r2SCAN gives a Bi substitutional on Hg in CdHgSTe [I2$_1$2$_1$2$_1$, orthorhombic] (1 in 8) a ΔE$_{sub}$ of 0.9 eV.
HSE12s gives CdHgTe$_2$ [Pnma, orthorhombic] a computed E$_{gap}$ of 1.1 eV.